Simulation summary

| Compound | Space group | System | Method | Result |
|---|---|---|---|---|
| Pd7InSb2As2 | No. 12 | neutral native antimony interstitial, 48-atom supercell, elemental reference states | PBEsol | E_f 0.5 eV |
| CdAl4Sb4S | No. 160 | (11-20) slab, d_slab = 6.5 Å | WC | CBM depth below vacuum 4.6 eV |